DFT results

| Crystal | Case | Method | Remark | Result |
|---|---|---|---|---|
| F-terminated amorphous Al₂O₃ (7.2 F nm⁻²) | C atom (bonded to H, 2 C and Co; one of 5 alike) of intact adsorbed CoCp(CO)2, at a coverage of 0.90/nm² | r2SCAN ΔSCF on r2SCAN+rVV10 geometries | not checked against measurements; one small patch, and a learned potential made the glass; the surface is metastable, as it has a lower form; a bond of the surface opens | core-level C 1s binding-energy shift (relative to C bonded to H, 2 C and Co in gaseous CoCp(CO)2) 0.22 eV; initial-state part of the C 1s shift (relative to C bonded to H, 2 C and Co in gaseous CoCp(CO)2) 0.94 eV |
| silanol-terminated SiO₂ (α-cristobalite, (101) face) with 4.9 single ≡Si–OH sites per nm² | C atom (in a molecule with no bond to the surface; bonded to 3 H and N; one of 8 alike) of intact adsorbed Zr(NMe2)4, at a coverage of 0.61/nm² | PBEsol ΔSCF on r2SCAN+rVV10 geometries | not checked against measurements; at best metastable, as a reacted form is lower | C 1s chemical shift relative to C bonded to 3 H and N in gaseous tetrakis(dimethylamido)zirconium, averaged over 8 such atoms 0.35 eV |
| hydroxylated monoclinic HfO2(-111), with 2.3 terminal OH and 2.3 bridging OH per nm² | C atom (in C5CrO5; bonded to O and Cr; C-O 1.15 Å, C-Cr 1.84 Å) of the adsorbed product of the step Cr(CO)6 → Cr(CO)5* + CO, coverage 0.76 per nm² | r2SCAN ΔSCF on r2SCAN+rVV10 geometries | not checked against measurements; the product may have lower forms; less sure, as electrons probably drifted into a level that the hole pulls down | BE(C 1s) − BE(C 1s of C bonded to O and Cr in gaseous Cr(CO)₆) -1.76 eV; ΔEFS(C 1s) relative to C bonded to O and Cr in gas-phase Cr(CO)₆ -1.03 eV |